DFT results

[r2SCAN+rVV10] C15H14FeO4 in #9: field gradient Vzz (Fe) = 10.9 ×10²¹ V/m², field gradient's asymmetry (Fe) = 0.27
[r2SCAN+U] Fe2MgO6Sb in #1: field gradient Vzz (Mg) = 0.67 ×10²¹ V/m², field gradient's asymmetry (Mg) = 0.24, quadrupole coupling size (Mg) = 3.23 MHz, highest NQR line (Mg) = 0.958 MHz, field gradient Vzz (Sb) = -1.89 ×10²¹ V/m², field gradient's asymmetry (Sb) = 0.29
[DFT-r2SCAN] AuIrNiZn3Zr3 in #174: field gradient Vzz (Zr) = 4.56 ×10²¹ V/m², field gradient's asymmetry (Zr) = 0.38, quadrupole coupling size (Zr) = 19.4 MHz, highest NQR line (Zr) = 5.67 MHz, field gradient Vzz (Ni) = 6.06 ×10²¹ V/m², field gradient's asymmetry (Ni) = 0.00
[DFT-r2SCAN] Fe3Pd2Pt in Cmmm: field gradient Vzz (Pd) = 3.56 ×10²¹ V/m², field gradient's asymmetry (Pd) = 0.08, quadrupole coupling size (Pd) = 56.9 MHz, highest NQR line (Pd) = 17.0 MHz
[r2SCAN+rVV10] C15H17NO2S in #4: field gradient Vzz (N) = -10.1 ×10²¹ V/m², field gradient's asymmetry (N) = 0.34, quadrupole coupling size (N) = 4.98 MHz, highest NQR line (N) = 4.15 MHz, field gradient Vzz (S) = 2.92 ×10²¹ V/m², field gradient's asymmetry (S) = 0.36
[DFT-r2SCAN] CoCrP in #189: field gradient Vzz (Cr) = -1.08 ×10²¹ V/m², field gradient's asymmetry (Cr) = 0.74, quadrupole coupling size (Cr) = 3.92 MHz, highest NQR line (Cr) = 2.13 MHz, field gradient Vzz (Co) = 2.31 ×10²¹ V/m², field gradient's asymmetry (Co) = 0.21
[DFT-r2SCAN] B2Co2Sm in #139: field gradient Vzz (Co) = 1.51 ×10²¹ V/m², field gradient's asymmetry (Co) = 0.00, quadrupole coupling size (Co) = 15.3 MHz, highest NQR line (Co) = 3.28 MHz, field gradient Vzz (B) = 0.95 ×10²¹ V/m², field gradient's asymmetry (B) = 0.00
[r2SCAN+rVV10] HgNa2Te2 in #72: field gradient Vzz (Na) = -0.66 ×10²¹ V/m², field gradient's asymmetry (Na) = 0.59, quadrupole coupling size (Na) = 1.66 MHz, highest NQR line (Na) = 0.879 MHz, field gradient Vzz (Te) = -33.1 ×10²¹ V/m², field gradient's asymmetry (Te) = 0.44